First-principles data

ωB97M-V/SMD//B3LYP-D4 with no outer waters and a literature proton hydration energy run on formation of [Ti(CH₃O₃S)(OH)₃(H₂O)₂] from [Ti(OH)₄(H₂O)₂], CH₃O₃S⁻ and H⁺ in aqueous solution with release of H₂O, ligand, in any protonation state: methanesulfonate (remark: not checked against measurements, and ωB97M-V/SMD's mean absolute error on binding constants is 8.1 log units) finished: logarithmic equilibrium constant log K at 25 °C = 4.8, ΔG° of reaction at 25 °C = -27.4 kJ/mol
r2SCAN+rVV10//rev-vdW-DF2 run on loss of one I atom from adsorbed AlFI₂ to the Al/Ni-terminated NiAl(110) surface, leaving AlFI* and I* (remark: the same calculation in rev-vdW-DF2 missed its lab check) finished: apparent activation energy relative to the gas-phase reactant = -2.32 eV